β-SiC, Rh_{Si}, 3C host, spin-1/2 center in the 0 charge state, symmetry close to C_3v by HSE06 -> summed spin population Σρ(C) 0.43 electrons, summed spin population Σρ(Rh) 0.35 electrons, summed spin population Σρ(Si) 0.22 electrons